First-principles data

DFT (PBE) gives PbSi3C4 in P3m1 a lattice constant a of 3.245 Å, a lattice constant c of 10.81 Å, a density of 5.717 g/cm³, a mean distance to the nearest neighbour of 1.924 Å, a shortest distance from Pb to its first shell of neighbours of 2.149 Å and a longest distance from Pb to its first shell of neighbours of 2.320 Å.
As measured, YTaO4 (phase not stated) has a density of 7.5 g/cm³ (Nb-activated phosphor). DFT (PBEsol) gives yttrium orthotantalate in Cmmm a lattice constant a of 6.906 Å, a lattice constant b of 7.109 Å, a lattice constant c of 3.211 Å, a density of 7.033 g/cm³ and a mean distance to the nearest neighbour of 2.022 Å.
DFT (PBEsol) predicts that Ni2CoSi6 in P-3m1 (-3% (0001) biaxial strain) has a lattice constant a of 3.651 Å, a lattice constant c of 9.500 Å, a density of 5.221 g/cm³, a mean distance to the nearest neighbour of 2.262 Å, a shortest distance from Co to its first shell of neighbours of 2.252 Å and a longest distance from Co to its first shell of neighbours of 2.278 Å.
DFT (PBEsol) predicts that ordered Hg0.5Zn0.5S0.5Se0.5 in R3m (+1.5% (0001) biaxial strain) has a lattice constant a of 4.130 Å, a lattice constant c of 19.73 Å, a density of 6.444 g/cm³, a mean distance to the nearest neighbour of 2.415 Å, a shortest distance from Se to its first shell of neighbours of 2.493 Å and a longest distance from Se to its first shell of neighbours of 2.643 Å.
DFT (PBEsol) gives In3CuAs2Se2 in P-4m2 a lattice constant a of 4.229 Å, a lattice constant c of 11.71 Å, a density of 5.676 g/cm³ and a mean distance to the nearest neighbour of 2.544 Å.
DFT (PBE) predicts that ordered Na2AuSb0.5As0.5 in Amm2 (-0.75% (100) biaxial strain) has a lattice constant a of 5.986 Å, a lattice constant b of 9.091 Å, a lattice constant c of 7.260 Å, a density of 5.739 g/cm³, a mean distance to the nearest neighbour of 2.816 Å and a shortest distance from Au to its first shell of neighbours of 2.527 Å.
DFT (PBE) gives NiCo2RuSi4 in R-3m a lattice constant a of 4.005 Å, a lattice constant c of 19.75 Å, a density of 7.081 g/cm³ and a mean distance to the nearest neighbour of 2.420 Å.
DFT (PBE) predicts that BiPb2InO6 in Fm-3m has a lattice constant a of 8.461 Å, a density of 9.146 g/cm³ and a mean distance to the nearest neighbour of 2.280 Å.
PBE+D3(BJ) gives GaAgSSe in P3m1 a lattice constant a of 3.848 Å, a lattice constant c of 15.11 Å, a density of 4.947 g/cm³ and a mean distance to the nearest neighbour of 2.429 Å.
DFT (PBE) gives HgMnTe2 in P-4m2 (-0.75% biaxial strain in the (001) plane) a lattice constant a of 4.536 Å, a lattice constant c of 6.482 Å, a density of 6.360 g/cm³, a mean distance to the nearest neighbour of 2.749 Å, a shortest distance from Te to its first shell of neighbours of 2.707 Å and a longest distance from Te to its first shell of neighbours of 2.872 Å.
rev-vdW-DF2 predicts that PbSi5C5Sn in P3m1 has a lattice constant a of 3.120 Å, a lattice constant c of 19.46 Å, a density of 5.327 g/cm³, a mean distance to the nearest neighbour of 2.007 Å, a shortest distance from Sn to its first shell of neighbours of 2.251 Å and a longest distance from Sn to its first shell of neighbours of 2.251 Å.
PBE+U gives Zr2GdF11 in Ibam a lattice constant a of 7.829 Å, a lattice constant b of 10.06 Å and a lattice constant c of 10.86 Å.